{"compound": "full-Heusler Ba2AuSb", "method": "r2SCAN+rVV10", "Ba RMS displacement per axis at 0 K [Å]": 0.043, "Au RMS displacement per axis at 0 K [Å]": 0.050, "Sb RMS displacement per axis at 0 K [Å]": 0.042}
{"compound": "zirconium(IV) sulfide", "space_group": "P6_3mc, no. 186", "method": "r2SCAN+rVV10", "Zr RMS displacement per axis at 0 K [Å]": 0.041, "S RMS displacement per axis at 0 K [Å]": 0.049}
{"compound": "Ba3LaS4", "space_group": "P2/c", "method": "r2SCAN+rVV10", "Ba RMS displacement per axis at 0 K [Å]": 0.039, "La RMS displacement per axis at 0 K [Å]": 0.037, "S RMS displacement per axis at 0 K [Å]": 0.054}
{"compound": "Ca2V3O8", "space_group": "P6_3, no. 173", "method": "r2SCAN+U", "Ca RMS displacement per axis at 0 K [Å]": 0.048, "V RMS displacement per axis at 0 K [Å]": 0.042, "O RMS displacement per axis at 0 K [Å]": 0.056}
{"compound": "CrNbSe4S", "space_group": "P2_1/m, no. 11", "method": "r2SCAN+rVV10", "Cr RMS displacement per axis at 0 K [Å]": 0.044, "Nb RMS displacement per axis at 0 K [Å]": 0.035, "Se RMS displacement per axis at 0 K [Å]": 0.042, "S RMS displacement per axis at 0 K [Å]": 0.046}
{"compound": "Sr4GaTaO8", "space_group": "Cmmm, no. 65", "method": "DFT (r2SCAN)", "Sr RMS displacement per axis at 0 K [Å]": 0.040, "Ga RMS displacement per axis at 0 K [Å]": 0.035, "Ta RMS displacement per axis at 0 K [Å]": 0.026, "O RMS displacement per axis at 0 K [Å]": 0.060}
{"compound": "Mn3Ga2O8", "space_group": "C2/m, no. 12", "method": "r2SCAN+U", "Mn RMS displacement per axis at 0 K [Å]": 0.038, "Ga RMS displacement per axis at 0 K [Å]": 0.037, "O RMS displacement per axis at 0 K [Å]": 0.052}
{"compound": "CaPdF4", "space_group": "I4/mcm, no. 140", "method": "DFT (r2SCAN)", "Ca RMS displacement per axis at 0 K [Å]": 0.048, "Pd RMS displacement per axis at 0 K [Å]": 0.035, "F RMS displacement per axis at 0 K [Å]": 0.062}
{"compound": "Sr2Ni(SeO3)3", "space_group": "P-1, no. 2", "method": "r2SCAN+U", "Sr RMS displacement per axis at 0 K [Å]": 0.043, "Ni RMS displacement per axis at 0 K [Å]": 0.043, "Se RMS displacement per axis at 0 K [Å]": 0.040, "O RMS displacement per axis at 0 K [Å]": 0.065}
{"compound": "BiSc2RuO8", "space_group": "Cmmm, no. 65", "method": "DFT (r2SCAN)", "Bi RMS displacement per axis at 0 K [Å]": 0.028, "Sc RMS displacement per axis at 0 K [Å]": 0.041, "Ru RMS displacement per axis at 0 K [Å]": 0.029, "O RMS displacement per axis at 0 K [Å]": 0.056}
{"compound": "W3Mo", "space_group": "Immm", "method": "DFT (r2SCAN)", "W RMS displacement per axis at 0 K [Å]": 0.025, "Mo RMS displacement per axis at 0 K [Å]": 0.029}
{"compound": "CuTaO3", "space_group": "C2/m, no. 12", "method": "DFT (r2SCAN)", "Cu RMS displacement per axis at 0 K [Å]": 0.049, "Ta RMS displacement per axis at 0 K [Å]": 0.030, "O RMS displacement per axis at 0 K [Å]": 0.059}